| crystal | space group | system | method | remark | conduction-band effective mass [m0] |
|---|---|---|---|---|---|
| Ge3O8Si | Immm | -1% (001) biaxial strain | GLLB-SC | - | 0.32 |
| HfO6Sr2Ti | Fm-3m | - | DFT-PBE | - | 0.65 |
| CsSrBr3 | Pnma | - | DFT-PBE | - | 0.36 |
| Ir2MgO4 | Fd-3m | +3% (001) biaxial strain | DFT-PBEsol | doubtful | 0.52 |
| AlAs3Ga3P | Cm | +2.4% (010) biaxial strain, out-of-plane dimension fixed | GLLB-SC | - | 0.07 |
| MgAl2S2Se2 | R-3m | -2.4% biaxial strain in the (0001) plane | PBE+D3(BJ) | - | 0.42 |
| GeHf2O6 | C2 | +3.6% (100) biaxial strain, out-of-plane dimension fixed | DFT-PBE | - | 0.65 |
| GaInN8Sc2Y4 | Cm | -3.6% (001) biaxial strain | DFT-PBEsol | - | 0.26 |
| BaO9Sr2Ti3 | P4/mmm | - | DFT (r2SCAN) | - | 0.62 |
| AlInSe3 | R-3c | - | mBJ | - | 0.09 |
| GaN2Y | P-4m2 | - | DFT-PBE | - | 0.23 |
| TiSi3C4 | P-4m2 | - | DFT (LDA) | doubtful | 0.37 |